ωB97X-D3(BJ) run on gaseous Hf(OMe)4(PH3), name: tetramethoxo(phosphine)hafnium finished: maximum O–Hf–P valence angle = 170 degrees